Formula	Case	Theory	Remark	Result
wurtzite zinc(II) oxide	Ti-for-Zn substitution (Ti_Zn), charge +2	hybrid DFT (HSE06)	-	on-site force constant of Ti along the softest direction 31.1 eV/Å²; Ti self-force constant in the principal direction of intermediate stiffness 33.6 eV/Å²; on-site IFC of Ti (stiffest axis) 33.6 eV/Å²
wurtzite Zn0.67Mg0.33O with Y on 8.33% of the cation sites and compensating vacancies on 4.17% of the cation sites	stress-free, one quasi-random Zn26Mg16Y4O48 cell, uniform polarization reversal through the layered hexagonal structure	r²SCAN+rVV10	this method missed its lab check; includes an atom's hop to another site; real films switch at far lower fields	intrinsic switching field from the maximum slope of the energy path, forward 9.5 MV/cm; ideal coercive field from the steepest point of the switching energy profile, backward 8.9 MV/cm
freestanding HfO₂ membrane with (001) faces and 6 cation layers, derived from the tetragonal P42/nmc polymorph	indexed on a 3.6 × 3.6 × 5.2 Å cell, with 1 × (O replaced by NH) on each face per 25 Å² cell	one-shot HSE06 on r²SCAN+rVV10 orbitals and geometries	not checked against measurements; it may have no barrier to the lower form; sensitive to the arrangement of H; only metastable; the k-mesh can miss a band edge	electron affinity from the bulk CBM, averaged over both surfaces 1.65 eV
amorphous In-Ga-Zn oxide (In:Ga:Zn = 2:1:2)	O atom (neighbours Ga at 1.85 Å (which has 4 O), Ga at 1.87 Å (4 O), Zn at 2.09 Å (3 O); 3.16 Å from the defect) at an O vacancy (charge 0; the missing O was bonded to 1 In, 1 Ga and 2 Zn; nearest metals Zn at 1.6 Å, Ga at 1.8 Å, Zn at 1.8 Å, In at 2.9 Å and Zn at 3.4 Å), 1 eV broadening, energy scale calibrated to ZnO's measured peak	r²SCAN with half a core hole	such values missed their lab check; a learned potential made the glass	oxygen K-edge XAS onset (0.25 Mb cross-section threshold) 532.30 eV; spectral centroid E_c of the oxygen K-edge absorption in the range 528 to 548 eV 538.78 eV; O K-edge XANES peak energy (peak 1 of 4) 534.5 eV; O K-edge XAS peak position (peak 2 of 4) 536.7 eV; energy of the 3rd of 4 peaks in the O K-edge XAS spectrum 538.5 eV; 4th peak energy in O K-XANES (of 4 peaks) 543.5 eV
CH₂NCH₂ on the mixed nitrogen/titanium-terminated TiN (100) surface	-	rev-vdW-DF2	-	net charge of the adsorbed species by Bader analysis -0.58 e; ΔΦ (after minus before adsorption) at one adsorbate per 1.07 nm² 0.14 eV; highest adsorbate normal-mode frequency (harmonic approximation) 3083 cm-1
single Ag adatom on suspended graphene with a 555-777 divacancy (3 pentagons, 3 heptagons)	where it lands	r²SCAN+rVV10	this method missed its lab check	out-of-plane distance from the center plane of the sheet 2.28 Å
Al(CH₂CHCH₂)Cl on the mixed aluminum/nickel-terminated NiAl (110) surface	-	rev-vdW-DF2	-	shortest adsorbate-to-substrate Al–Ni bond distance 2.36 Å; shortest Al(adsorbate)–Al(surface) bond length 2.84 Å; shortest adsorbate-to-substrate C–Al bond distance 2.46 Å; internal Al-C bond length of the adsorbate 2.04 Å; length of the longest C-C bond within the adsorbed species 1.45 Å; internal Al-Cl bond length of the adsorbate 2.22 Å
gas-phase dissociation SiF(OMe)3 → SiF(OMe)2 + OCH3	-	ωB97M-V//ωB97X-D3(BJ)	not checked against measurements	0 K bond dissociation energy 5.35 eV